DFT results

Within LDA, an ultrathin sheet of moly disulfide (MoS₂) (in-plane uniaxial ε = +1.6%, ⊥ shortest lattice translation, other dimensions kept constant) is found to have an electron affinity of 4.3 eV.
An ultrathin sheet of YGe₂SbS₅ was studied in PBE (remark: doubtful), where its electron affinity equals 4.8 eV.
Within HSE06, an ultrathin sheet of BiSbI₆ (uniaxial ε = -1% along the shortest lattice translation) is found to have an electron affinity of 3.9 eV.
Within HSE06@PBE, a sheet of HgGeBr6 is found to have an electron affinity of 5.1 eV.